| formula | space group | system | method | remark | total spin magnetic moment of the cell [μ_B] | highest spin moment of any atom [μ_B] |
|---|---|---|---|---|---|---|
| Sr2NiTeO6 | I4/m | La_Sr, 1 in every 10 substituted | GGA-PBE | not the ground state | 9 | 1.463 |
| Mg2GeHfO6 | R3 | Bi_Hf, 1 in every 4 substituted | optB86b-vdW | - | 0.998 | 0.164 |